Simulation summary

compound  system  functional  remark  Gibbs energy barrier at 25 °C (largest rise from the reactants or any minimum reached first) [kJ/mol]
oxidative reaction of H2O2 with the Ge–H bond of Ge(SiH3)2F–H (a molecular model of SiGe) in aqueous medium  3 further explicit waters, etchant at 1 mol/L, a second alternative to the lowest path found, multistep oxidation  ωB97M-V/C-PCM//B3LYP-D4  this method missed its lab check; rough, as a constrained structure stands in for a saddle; a closed shell was kept, though an open one is lower; probably too high, as this functional overestimates saddles with a long O-O bond; ωB97M-V's barriers for Ge and SiGe are far above those from measured etch rates  172.5